First-principles data

The (110) surface of Y2AuZn (Fm-3m) (10.0 Å film) was studied in r2SCAN, where its near-Fermi-level density of states (DOS, window half-width ≈ 0.2 eV) equals 0.640 states/eV per atom.
Within optB86b-vdW, a neutral Si vacancy (site 7 of 7) in SnSi7C2 (Cm) (30-atom cell, from the pure elements) (remark: doubtful: it includes the strain energy of another functional's geometry) is found to have a defect formation enthalpy ΔHf of 2.0 eV.
The (100) surface of Mo2CoB2 (Immm) (9.4 Å film) was studied in LDA, where its WF equals 4.5 eV.
Within HSE06, the (100) surface of SrHfPt (P4/nmm, No. 129) (slab thickness = 9.3 Å) (remark: doubtful: it includes the strain energy of another functional's geometry) is found to have an E_surf of 1.1 J m-2.
InAl4AsP4 (Imm2) was studied in PET-OMat-S (machine-learned potential), where its bulk elastic modulus equals 74 GPa.
Within r²SCAN+SOC, the (001) surface of CaMgIn (Pnma, No. 62) (slab thickness = 8.7 Å) is found to have a WF of 3.1 eV.
Within r2SCAN, Zn substituting for Ti in Ti2AlC MAX phase (P63/mmc) (1 in 16) is found to have a ΔE_sub of 3.3 eV.
Within PBEsol, the (110) surface of Ta₂NbRu₃ (P4/mmm, No. 123) (slab thickness = 8.6 Å) is found to have an E_surf of 2.5 J m-2.